Simulation summary

Within PBEsol, Zn4Hg4TeSSe6 (Pm) is found to have a formation energy per atom of -0.38 eV atom⁻¹.
Within r2SCAN, Pd6Ge2S (P-62m) is found to have a formation energy per atom of -0.39 eV atom⁻¹.
Within r2SCAN, SnPbSi4Ge6 (C2) is found to have a formation energy per atom of 0.09 eV atom⁻¹.
Y6AsBi3Sb2 (C2) was studied in HSE06 (remark: doubtful: it includes the strain energy of another functional's geometry), where its formation energy per atom equals -1.32 eV atom⁻¹.